Calculated properties

TASK predicts that interstitial O near the interface of SiO2 on 4H-SiC(1-100) (4.7 Å into the amorphous SiO2 from interface 2, bonded to 1 O + 1 Si at charge 0, bonded to 2 Si at charge -2) (remark: one site in one model; the same calculation in HSE06 missed its lab check) has a U_eff = E(q+1) + E(q−1) − 2E(q) at q = -1 of 0.35 eV.